DFT results

ordered AlP₀.₅As₀.₅ (P4̄m2, No. 115), cell parameters taken from Ga₂PAs by LDA → hole mass (harmonic mean over directions) 0.291 m_e
TiSiC₂ (P6₃mc, No. 186) by PBEsol → hole mass (harmonic mean over directions) 0.708 m_e
Hf₃S₄Se₂, two-dimensional (2D) nanosheet, both in-plane lattice constants changed by -1.5% by GLLB-SC → hole mass (harmonic mean over directions) 0.252 m_e
Au3TaS2Te2 (Cmm2), -1.6% biaxial strain in the (010) plane by LDA → hole mass (harmonic mean over directions) 0.262 m_e, energy relative to the unstrained cell 4.073 meV/atom, mean in-plane stress, positive in tension -1.552 GPa
Ag2H6SeSO10 (P1), on the lattice of Na2H6SeSO10 by rev-vdW-DF2 (remark: doubtful) → hole mass (harmonic mean over directions) 3.749 m_e
alpha-lithium metaborate by PBE+D3(BJ) → hole mass (harmonic mean over directions) 2.177 m_e
WMoS₂Se₂ (P6̄m2, No. 187) by LDA → hole mass (harmonic mean over directions) 0.715 m_e
Sn₂HfS₅Se (P3m1, No. 156) by GLLB-SC → hole mass (harmonic mean over directions) 0.599 m_e
KBiHf₂O₆ (P4/mmm, No. 123) by PBEsol (remark: doubtful) → hole mass (harmonic mean over directions) 1.686 m_e
Hf₂PtS₅Se, two-dimensional (2D) nanosheet by PBE → hole mass (harmonic mean over directions) 0.321 m_e
Li2CdSiTe4 (I-4), +4.5% shear strain between [100] and [001] by r2SCAN → hole mass (harmonic mean over directions) 0.442 m_e, energy relative to the unstrained cell 3.409 meV/atom, shear stress 0.781 GPa
GeSi2O6 (C2), -1.6% uniaxial strain along [001] by PBE (remark: doubtful) → hole mass (harmonic mean over directions) 3.382 m_e
ordered Hf₀.₅Ti₀.₅O₂ (Pmn2₁, No. 31) by LDA (remark: doubtful) → hole mass (harmonic mean over directions) 3.863 m_e
ordered InSe₀.₅S₀.₅, two-dimensional (2D) nanosheet by PBEsol (remark: doubtful) → hole mass (harmonic mean over directions) 4.008 m_e
BiSb₅Se₃Te₆, two-dimensional (2D) nanosheet by revPBE+D3(BJ) → hole mass (harmonic mean over directions) 0.390 m_e
ordered Hf₀.₅Zr₀.₅Cl₄ (P2, No. 3) by GLLB-SC (remark: doubtful) → hole mass (harmonic mean over directions) 1.992 m_e